Calculated properties

RPBE run on isolated Ni adatom at the B-type step (triangular microfacet) on Rh(111) (remark: the same calculation in r2SCAN+rVV10 missed its lab check on metal adatoms) finished: adsorption energy at the step's foot, from the free atom (negative if bound) = -3.816 eV
RPBE//r2SCAN+rVV10 run on (10-10) face of GaN with one F adsorbed on each topmost Ga site and one H on each topmost N site, etch step *Ga + *NH2 + HF(g) → *Ga-F + NH3(g) (HF turning NH2 into NH3; once the site has reacted with 1 HF), 0.99 nm² cell (remark: not checked against measurements; a higher saddle may lie on the way; the saddle covers only a later part of the step; the saddle covers only part of the step) finished: reverse barrier (from the adsorbed products) = 1.05 eV
r2SCAN ΔSCF on r2SCAN+rVV10 geometries run on bare Ge(100), with buckled dimers (p(2×2)), surface Ge atom (bonded to 3 Ge, and to O of the adsorbate; 0.6 Å below the adsorbate-free surface's top heavy atom; one of 2 alike) beside intact adsorbed O3, coverage 0.78 per nm² (remark: a 3p hole stands in for the 3d one; at best metastable, as a reacted form is lower) finished: core-level Ge 3d5/2 binding energy (from the vacuum level of the adsorbate-free surface, calibrated to one measured line) = 33.99 eV, core-level Ge 3d5/2 binding-energy shift (relative to the substrate's own line) = 0.19 eV, initial-state part of the Ge 3d5/2 shift (relative to the substrate's own line) = -0.04 eV, final-state (screening) part of the Ge 3d5/2 shift (relative to the substrate's own line) = 0.23 eV
r2SCAN+rVV10 run on (11-20) face of alpha-AlF3, reaction Al* + 3 F* + 3 HI(g) → Al vacancy + AlI3(g) + 3 HF(g) at a top Al atom (originally bonded to 5 F), 1.39 nm² cell (remark: this method missed its lab check on which materials etch) finished: overall reaction energy per atom removed = 5.24 eV
transition-state theory on r2SCAN+rVV10 run on glassy ZnSnO3, reaction Zn-O + NH3 → Zn-NH2 + H-O of one molecule with one Zn-O bond, at one 1.92 Å bond picked for a low transition state, with the attacked Zn bonded to 4 O, and the leaving O to 2 Zn and 1 Sn at angles of 123° and 125° to the bond (remark: not checked against measurements; a learned potential made the glass; other bonds change too; the search is unsure in glasses with a metal; includes the molecule's move from another atom, where it may react more easily; rough, as the saddle's unstable mode wasn't resolved; the attacked bond doesn't fully break; no tunnelling or back reaction) finished: log10 of the rate constant in s⁻¹ (once the molecule is beside the bond, 400 °C) = 7.9, log10 of the rate constant in s⁻¹ (once the molecule is beside the bond, 900 °C) = 10.2
rev-vdW-DF2 run on CH2CHCHCH2-precovered Mo(110) (1.8 CH2CHCHCH2 per nm²) with adsorbed HI, 1.12 nm² cell (remark: the layer has a lower arrangement that the search missed) finished: shortest bond from adsorbate I to surface Mo = 2.82 Å, I-H bond length within the adsorbate = 1.80 Å
DFT-PBEsol run on Si located at the Σ7 (321)[-111] symmetrical tilt grain boundary in body-centred cubic W, one solute atom per 0.94 nm² (remark: only its sign in r2SCAN was checked against measurements) finished: Rice-Wang change in the work of separation per solute atom (negative if embrittling) (solute left where the cleavage finds it) = -0.18 eV
G0W0@ωB97X-D3(BJ)//ωB97X-D3(BJ) run on gaseous Ru(CO)4(PF3), name: tetracarbonyl(trifluorophosphine)ruthenium (remark: not checked against measurements) finished: binding energy of occupied level 19 (counted from the highest, with levels of like energy grouped) = 19.9 eV, binding energy of occupied level 20 (counted from the highest, with levels of like energy grouped) = 22.5 eV, binding energy of occupied level 21 (counted from the highest, with levels of like energy grouped) = 35.2 eV, binding energy of occupied level 22 (counted from the highest, with levels of like energy grouped) = 38.2 eV, binding energy of occupied level 23 (counted from the highest, with levels of like energy grouped) = 39.6 eV
HSE06 on r2SCAN geometries run on amorphous ternary oxide containing gallium and zinc in a mole ratio of 2 to 1, Ga atom (bonded to 4 O; 3.90 Å from the defect) at an O vacancy holding one H (charge -1; as H on metal; the missing O was bonded to 3 Ga; nearest metals Ga at 1.5 Å, Ga at 1.7 Å, Ga at 2.1 Å, Zn at 3.6 Å and Ga at 3.6 Å) (remark: such values missed their lab check; a learned potential made the glass; metals trap two of the electrons) finished: quadrupole coupling C_Q of ⁷¹Ga = -18.9 MHz
LAK on r2SCAN geometries run on amorphous phase of In-Ga-Zn-O with 3:1:1 cation stoichiometry, In atom (bonded to 5 O; 2.82 Å from the defect) at an O vacancy with one H 3.4 Å away (charge -1; as H on metal; the missing O was bonded to 2 In, 1 Ga and 1 Zn; the metals nearest to the vacant site are In at 1.9 Å, In at 1.9 Å, In at 2.5 Å, Zn at 2.5 Å and Ga at 3.3 Å) (remark: such values missed their lab check, which had only other elements; a learned potential made the glass; metals trap two of the electrons, and in HSE06 such forms are almost never as stable as charge +1) finished: quadrupole coupling C_Q of ¹¹⁵In = -178 MHz
HSE06 ΔSCF on r2SCAN+rVV10 geometries run on bare monoclinic HfO2(001), surface Hf atom (bonded to 4 O, and to 2 Cl of the adsorbate; 0.5 Å below the adsorbate-free surface's top heavy atom) beside intact adsorbed Cl2, coverage 0.95 per nm² (remark: its lab check passed, but had no case like this; the surface is metastable, as it has a lower form; partly dissociated, with a bond stretched by over 18%; at best metastable, as a reacted form is lower; a bond of the surface opens; less sure for a transition metal in a compound) finished: core-level Hf 4f7/2 binding-energy shift (relative to the substrate's own line) = 0.19 eV
rev-vdW-DF2 with HSE06 band edges run on 2H-MoTe2 in P63/mmc, #194, silver interstitial, with the pure elements as reservoirs (remark: a lower state may be missing; not checked against measurements) finished: formation energy with Fermi level in mid gap = 1.39 eV, most stable charge with Fermi level in mid gap = 1 e
DFT-r2SCAN run on amorphous Ga-Zn oxide (Ga:Zn = 5:1), O atom (bonded to 3 Ga; 3.20 Å from the defect) at an O vacancy (charge 0; the missing O was bonded to 1 Ga and 2 Zn; nearest metals Ga at 1.5 Å, Zn at 1.6 Å, Zn at 2.5 Å, Ga at 3.2 Å and Ga at 3.5 Å) (remark: such values missed their lab check; a learned potential made the glass) finished: quadrupole coupling C_Q of ¹⁷O = 6.45 MHz, field-gradient asymmetry η = 0.03
DFT-HSE06 run on anatase (TiO2), chromium incorporated on the titanium sublattice, net spin 2 μB at charge 0 and 3 μB at charge -1 (remark: the carrier changes its orbital on the way; the host also self-traps holes; from an extrapolated curve; such barriers missed their lab check, and real ones can be far lower) finished: classical capture barrier from the configuration-coordinate curves (hole capture at charge -1) = 0.14 eV
PW6B95-D3(BJ)//ωB97X-D3(BJ) run on the gas-phase reaction Hf(MeCp)2(CH3)2 + cyclo[NHSiH2NHSiH2] → Hf(NHSiH2NHSiH2(cyclo[C(CH3)CHCHCHCH]))(MeCp)(CH3)2, second reactant: a molecular model of a silazane ring of two Si; surface modeled: silicon nitride (remark: not checked against measurements; the new group bends back onto the metal, which a surface may not allow; a structure keeps a stray imaginary mode) finished: reaction enthalpy at 298 K = 26.8 kJ/mol
r2SCAN molecular dynamics run on AlN(0001), with NH2 on three in four of the top Al atoms and NH3 on the rest, then modified (NH2 replaced by F: 1.0 per nm²), recoil ejection of F from the surface, kick along the outward normal to the F atom, which has 1 F-Al bond to the surface and lies 0.80 Å below the highest atom, 1.00 nm² cell at 0 K (remark: not checked against measurements) finished: outward kinetic energy left to the F once it has escaped (estimated after a recoil of 10.65 eV) = 2.17 eV
HSE06 on r2SCAN geometries run on amorphous phase of In-Ga-Zn-O with 1:3:6 cation stoichiometry, O atom (bonded to 2 Ga and 1 Zn; 3.74 Å from the defect) at interstitial H (charge +1; as a hydroxyl; nearest metals Ga at 2.5 Å, Zn at 2.6 Å, In at 3.0 Å, Zn at 3.0 Å and Zn at 3.1 Å) (remark: such values missed their lab check; a learned potential made the glass) finished: quadrupole coupling C_Q of ¹⁷O = 5.52 MHz
r2SCAN + Kubo-Greenwood on PBEsol geometries run on amorphous Ru36Ta24N40, melt-quenched, atoms at rest (remark: this method missed its lab check on glasses; the true value may be far higher, owing to localization; its elements have begun to separate, so it may depend on the cell's size; a learned potential made the glass) finished: residual resistivity = 302 μΩ cm
LAK on r2SCAN geometries run on amorphous phase of In-Ga-Zn-O with 2:1:1 cation stoichiometry, H atom (neighbours In at 2.02 Å (which has 5 O), Zn at 2.02 Å (3 O), In at 2.09 Å (4 O); nearest O at 2.43 and 2.54 Å) at an O vacancy with one H 2.0 Å away (charge 0; as H on metal; the missing O was bonded to 2 In and 2 Zn; the metals nearest to the vacant site are In at 2.1 Å, In at 2.2 Å, Zn at 2.2 Å, Zn at 2.4 Å and Zn at 3.4 Å) (remark: a learned potential made the glass; it may ionize in a larger cell; this form is never the stable one in HSE06) finished: net s spin on the atom (in its PAW sphere) = 0.015 electrons
r2SCAN+rVV10 run on Ge(001) surface with a 2×1 surface unit cell and Cl termination, reaction GeH4(g) + Cl* → GeH3* + HCl(g) (exchange with a surface group; the two bonds swap partners) at a surface Sn atom next to Ge, 2.56 nm² cell (remark: not checked against measurements) finished: adsorption energy before reaction (negative if bound) = -0.17 eV, reaction energy (from the separated reactants to the separated products) = 0.05 eV, reaction energy (from the separated reactants to the adsorbed products, before desorption) = -0.08 eV, desorption energy of the gaseous product = 0.12 eV
r2SCAN+rVV10 run on α-cristobalite SiO2(101) surface with 4.9 single silanol groups/nm², reaction O-H* + GeCl4 + MeNH2 → O-GeCl3* + MeNH2·HCl (first ligand exchange), 1.63 nm² cell (remark: not checked against measurements) finished: co-adsorption energy of both molecules before reaction (negative if bound) = -1.41 eV, reaction energy (from the separated reactants to the separated products) = -0.51 eV, reaction energy (from the separated reactants to the separated products, at the best site found) = -0.61 eV, reaction energy (from the separated reactants to the adsorbed products, before desorption) = -1.95 eV, desorption energy of the gaseous product = 1.43 eV
rev-vdW-DF2 run on Al(dmap)Cl2 adsorbed on Al-terminated NiAl(100), dmap: 1-dimethylamino-2-propoxide finished: Al-N bond length within the adsorbate = 2.06 Å, longest C-N bond length within the adsorbate = 1.49 Å, longest Al-Cl bond length within the adsorbate = 2.46 Å
RPBE//rev-vdW-DF2 run on H adatom on O-precovered, Al-terminated RuAl(100) (22.3 O/nm²), 1.07 nm² cell (remark: the same calculation in rev-vdW-DF2 missed its lab check on clean surfaces; the surface itself rearranges; may include a further rebuilding of the surface) finished: formation energy (against H2(g)) = 0.18 eV
optB88-vdW//rev-vdW-DF2 run on decomposition of adsorbed MoF5 to adsorbed MoF4 and adsorbed F on silicon-terminated tetragonal MoSi2(112) with 14.5 preadsorbed fluorine atoms per square nanometer, 1.24 nm² cell (remark: the same calculation in rev-vdW-DF2 missed its lab check on clean surfaces' barriers; the layer has a lower arrangement that the search missed; the surface itself rearranges; counts from the reactant's rearranged layer; the top may be too high, as its layer is in a higher form than the reactant's; may include a further rebuilding of the surface; it binds differently on the clean surface) finished: energy of the transition state less that on the clean surface, both relative to the gas = 3.33 eV